{"compound": "the aqueous cleavage of the Ge-N bond of GeF3-NHGe(OH)3 (a cluster model of the oxidised surface of a nitride of Ge) by H3PO4", "system": "3 further explicit waters, etchant at 1 mol/L, associative path", "method": "ωB97M-V/C-PCM//B3LYP-D4", "remark": "this method missed its lab check", "ΔG of adduct intermediate IM4 with respect to the separate reactants at 25 °C [kJ mol⁻¹]": -79.5, "Gibbs energy change from the separated reactants to the fifth transition state (Ge–N bond rupture) at 25 °C [kJ mol⁻¹]": -14.6, "Gibbs free energy of the product complex relative to the separated reactants at 25 °C [kJ mol⁻¹]": -31.6}